DFT results

orthorhombic Zn$_2$SnO$_4$ (101) [spinel (111)] deposited on trigonal MgO$_2$H$_2$ (0001)
functional: r2SCAN+rVV10 with HSE06 band edges
valence offset (film less substrate): 1.27 eV
conduction offset (film less substrate): -2.46 eV